{"formula": "monoclinic Bi2Ni", "sg": "C2/m, no. 12", "xc": "r2SCAN", "formation enthalpy [eV/atom]": 0.0}